According to hybrid DFT (HSE06), AlBAsSb (space group Pmm2, No. 25) (+4.5% uniaxial deformation along [001]) has a theoretical band gap of 0.00 eV.
At the hybrid DFT (HSE06) level, Cd$_2$Pb$_2$S$_3$Se (space group Pmm2, No. 25) shows a theoretical band gap of 1.73 eV.
At the WC level, LaAuS$_2$ (space group C2/m, No. 12) shows a theoretical band gap of 1.35 eV.
At the DD-RSH-CAM+SOC level, Li$_2$PbI$_4$ (space group C2/m, No. 12) shows a theoretical band gap of 3.43 eV.
At the SCAN level, SrMgZnSi$_2$ (space group I-4m2, No. 119) (fixed SrAgZnSi$_2$ cell) shows a theoretical band gap of 0.00 eV.
According to DFT (LDA), Au$_2$CdSiSe$_2$Te$_2$ (space group C2, No. 5) has a theoretical band gap of 0.62 eV.
At the optB88-vdW level, Y$_3$ScO$_6$ (space group R-3, No. 148) shows a theoretical band gap of 4.65 eV.
At the PBE0 level, half-Heusler ScAuSn (at a pressure of 1.5 GPa) shows a theoretical band gap of 1.00 eV.
According to DFT (r2SCAN), Ca$_2$LaTaO$_6$ (space group R-3, No. 148) (+0.8% equibiaxial strain in (0001)) has a theoretical band gap of 4.19 eV.
According to DFT (PBEsol), Mo2SiGe (space group Cmmm) (on the lattice of Ti2SiGe) has a theoretical band gap of 0.00 eV.
According to BEEF-vdW, W5Ta4 (space group C2/m) (on the lattice of W5Mo4) has a theoretical band gap of 0.00 eV.
According to HISS, Ga3AlBAs5 (space group Imm2) has a theoretical band gap of 1.57 eV.
According to hybrid DFT (HSE06), BaMgAg2V2O8 (space group P-3) (+2.25% uniaxial strain along [1-100], other dimensions held) has a theoretical band gap of 4.29 eV.
At the HISS level, MoFe$_3$Si$_2$ (space group P4/mmm, No. 123) (uniaxially strained by +1.6% along [001], zero transverse strain) shows a theoretical band gap of 0.00 eV.
At the r2SCAN+SOC level, In$_3$Sb$_2$ (space group P-3m1, No. 164) shows a theoretical band gap of 0.00 eV.
At the LAK level, ordered Mg$_{0.5}$Hg$_{0.5}$O (space group R-3m, No. 166) shows a theoretical band gap of 2.28 eV.
At the HISS level, Sr2CaZn (space group P4mm) shows a theoretical band gap of 0.00 eV.
According to HSE06+D3(BJ), dehydroxylated pyrophyllite (Al$_2$Si$_4$O$_{11}$) (+1.5% equibiaxial strain in (001)) has a theoretical band gap of 6.08 eV.
According to MS2, V$_2$CuGa (space group Pmmm, No. 47) has a theoretical band gap of 0.00 eV.
According to DD-RSH-CAM+SOC, K2Tl3InI6 (space group C2) has a theoretical band gap of 3.34 eV.
At the TASK level, ZrTiGe2O8 (space group Immm) shows a theoretical band gap of 2.49 eV.
According to DFT (PBEsol), Sc$_3$Se$_2$O$_2$ (space group C2/m, No. 12) has a theoretical band gap of 0.00 eV.
At the rMS-RPBEl level, tetragonal PbTiO$_3$ (applied [001]–[100] shear of +1.5%) shows a theoretical band gap of 2.18 eV.
According to LAK, MgYPdAg (space group F-43m, No. 216) has a theoretical band gap of 0.00 eV.
According to DFT (PBEsol), GaAs (space group P6$_3$mc, No. 186) (fixed InAs cell) has a theoretical band gap of 0.00 eV. Experimentally, GaAs (phase not stated) has a band gap of 1.43 eV (low-temperature grown).
According to DFT (r2SCAN), HfZrNi2 (space group Amm2) has a theoretical band gap of 0.00 eV.
At the hybrid DFT (HSE06) level, BaV$_2$PdO$_8$ (space group P-3, No. 147) (+1% equibiaxial strain in (11-20)) shows a theoretical band gap of 3.33 eV.
At the r2SCAN+D3(BJ)-ATM level, RbAuSeS2 (space group C2/c) shows a theoretical band gap of 1.85 eV.
At the BEEF-vdW level, Sc$_2$Te$_3$ (space group C2/c, No. 15) (at a pressure of 4 GPa) shows a theoretical band gap of 0.00 eV.
According to AM05, ordered Sn$_{0.2}$Si$_{0.3}$Ge$_{0.5}$ (space group R3m, No. 160) has a theoretical band gap of 0.00 eV.
At the RS-DDH level, zinc blende CdTe (space group F-43m, No. 216) (+2% uniaxial deformation along [001]) shows a theoretical band gap of 1.25 eV. In the lab, unstrained CdTe (zincblende, F-43m) shows a band gap of 1.56 eV (300 K).
At the hybrid DFT (HSE06) level, LaBi$_2$O$_4$I (space group P4/mmm, No. 123) shows a theoretical band gap of 1.98 eV.